DFT results

## (10-11)-oriented corundum-type vanadium sesquioxide surface in No. 167, 4.0 Å film
PBEsol+DMFT results
maximum long-time d-shell magnetic moment in the paramagnetic phase: 1.472 Bohr magnetons
largest instantaneous d-shell magnetic moment: 1.979 Bohr magnetons

## LaSAt in No. 166
MS1 results
computed widest gap in the density of states around EF: 2.620 eV
computed highest occupied to lowest unoccupied eigenvalue gap: 2.620 eV